First-principles data

We ran r²SCAN on BaMg₅Au₃ (space group No. 63) and found that its 44 component of the elastic stiffness tensor in Voigt notation is 14.0 GPa, its 55 component of the elastic stiffness tensor in Voigt notation is 24.8 GPa and its 66 component of the elastic stiffness tensor in Voigt notation is 21.9 GPa.

When YCu4Au8 (space group I4/mmm) is calculated with r²SCAN, the modulus of rigidity is 31.4 GPa, the elastic modulus is 87.4 GPa, the Poisson coefficient is 0.39, the volumetric mass density is 14.7 g/cm³, the bulk modulus under hydrostatic loading is 135 GPa and the universal anisotropy index A^U is 0.59.